Computed values

PbCl2-type SnCl₂ / r2SCAN+rVV10 and r2SCAN / wavenumber of the most intense infrared band: 44 1/cm / infrared intensity I_IR of the strongest IR-active phonon: 353 km/mol / IR intensity summed over all modes: 863 km/mol / highest polar longitudinal optical phonon frequency: 260 1/cm
Li₅NCl₂ (R3̄m, rhombohedral) / r²SCAN / wavenumber of the most intense infrared band: 414 1/cm / infrared intensity I_IR of the strongest IR-active phonon: 1097 km/mol / IR intensity summed over all modes: 3334 km/mol / highest polar longitudinal optical phonon frequency: 712 1/cm